* P at the coincidence interface of Cu(111) with O-terminated α-quartz SiO2(0001), one solute atom per 0.66 nm², matched at 4:1 surface cells, rotated by 0°, SiO2 strained by 2.8% and 2.8%: RPBE (remark: the same calculation in r2SCAN missed its lab check; an idealized interface, with no sites tried inside the SiO2; the conductor would break within itself first; the bare oxygen-rich face may have a lower form) effect of solute on work of separation, per solute atom, Rice-Wang (positive = cohesion-enhancing, negative = embrittling), Cu-side fracture surface carrying the solute -0.28 eV
* Cl at the Σ3 symmetric tilt boundary with (111) boundary plane and [1-10] tilt axis in fcc Cu, one solute atom per 0.66 nm²: r²SCAN (remark: only its sign was checked against measurements) Rice-Wang strengthening energy per solute atom (positive = strengthening, negative = embrittling), solute in its most stable site on either fracture surface -3.82 eV, change in the Griffith work of interfacial separation due to the solute (most stable site on either fracture surface) -0.92 J/m^2
* Ag at the coincidence interface of Cu(111) with two sheets of graphene, one solute atom per 0.66 nm², matched at 12:13 surface cells, rotated by 16.1°, graphene strained by -1.5% and -1.5%: r2SCAN+rVV10 (remark: the same calculation in r2SCAN missed its lab check; an idealized interface, with no sites tried inside the graphene) Rice-Wang strengthening energy per solute atom (negative if embrittling) with the solute on the graphene fracture surface 2.86 eV, change in the work of separation per area (solute on the graphene fracture surface) 0.70 J/m²
* interfacial Ti in the Cu(111)/Ta-TaN(0001) coincidence interface (Ta-terminated TaN, WC structure type), one solute atom per 0.66 nm², matched at 4:3 surface cells, rotated by 30°, TaN strained by -0.6% and -0.6%: GGA-PBEsol (remark: the same calculation in r2SCAN missed its lab check; an idealized interface, with no sites tried inside the TaN; the conductor would break within itself first) effect of solute on work of separation, per solute atom, Rice-Wang (positive = cohesion-enhancing, negative = embrittling), Cu-side fracture surface carrying the solute 0.20 eV
* S substituting for Al at the RuAl(110)/Ta-terminated WC-type TaN(0001) coincidence interface, one solute atom per 1.51 nm², matched at 6:10 surface cells, rotated by 24.7°, TaN strained by 1.6% and -0.5%: GGA-PBEsol (remark: the same calculation in r2SCAN missed its lab check; an idealized interface, with no sites tried inside the TaN; the conductor would break within itself first) ΔW_sep per solute atom (Rice-Wang), solute on the RuAl fracture surface, negative for embrittlement -0.27 eV
* Ni-site Co at the [1-10] symmetric tilt Σ3 (111) grain boundary in CsCl-type NiAl, one solute atom per 0.57 nm²: GGA-PBEsol (remark: not checked against measurements) Rice-Wang strengthening energy per solute atom (positive = strengthening, negative = embrittling), solute in its most stable site on either fracture surface -0.03 eV
* F at the Σ5 (210)[001] symmetric tilt grain boundary in bcc Mo, one solute atom per 0.89 nm²: RPBE (remark: only its sign in r2SCAN was checked against measurements) Rice-Wang strengthening energy per solute atom (positive = strengthening, negative = embrittling), solute in its most stable site on either fracture surface -3.29 eV
* Co at the coincidence interface of Ru(0001) with N-terminated TiN(111), one solute atom per 1.01 nm², matched at 16:13 surface cells, rotated by 13.9°, TiN strained by 0.3% and 0.3%: GGA-PBEsol (remark: the same calculation in r2SCAN missed its lab check; an idealized interface, with no sites tried inside the TiN) ΔW_sep per solute atom (Rice-Wang), solute on the TiN fracture surface, negative for embrittlement -0.62 eV